Calculated properties

When Br2COS (space group #14) is calculated with rVV10, the incompressibility is 12 GPa.
When thortveitite-type Mn2P2O7 (space group C2/m) is calculated with r2SCAN meta-GGA, the total magnetic moment per atom is 0.91 Bohr magnetons per atom.